Computed values

When IrMoO4 in P21, #4 is calculated with DFT-r2SCAN, the calculated direct band gap is 0.58 eV.